{"formula": "Mg5CuZn4", "sg": "P4/mmm", "case": "neutral Zn vacancy (8-fold site), 40-atom simulation cell", "xc": "r2SCAN", "average DOS within approximately ±0.4 eV of the Fermi level [states/eV per atom]": 0.287}
{"formula": "Sr2AuGe3", "sg": "Fmmm", "case": "Cd atom occupying an Au lattice site, 1-in-4 replacement", "xc": "r2SCAN", "average DOS within approximately ±0.4 eV of the Fermi level [states/eV per atom]": 0.244}
{"formula": "Pd3Au3Ag", "sg": "P63/m", "case": "neutral Au-on-Pd antisite, 28-atom cell", "xc": "r2SCAN", "remark": "doubtful: the average over energy may be far from the value at the Fermi level itself, and can even change the other way", "average DOS within approximately ±0.4 eV of the Fermi level [states/eV per atom]": 0.501}
{"formula": "CoInAgCu2", "sg": "Cmcm", "xc": "WC", "average DOS within approximately ±0.4 eV of the Fermi level [states/eV per atom]": 0.692, "spin polarisation near the Fermi level [%]": -51.52, "maximum atom-resolved spin moment [μ_B]": 1.526}